Simulation summary

1. GaAs, H(i)-V(As) complex, charge +1, spin 1/2, about Cs symmetry, nucleus: As with 4 Ga at 2.44 to 2.46 Å, 2.46 Å from the atom with the most spin: HSE06 (remark: this charge is never the stable one; the isotropic part lacks core polarization; in a test radical the isotropic part was over 25% off the all-electron value) A_iso(⁷⁵As) 120 MHz, axial hyperfine interaction parameter b for ⁷⁵As (where A∥ = a + 2b) 22.5 MHz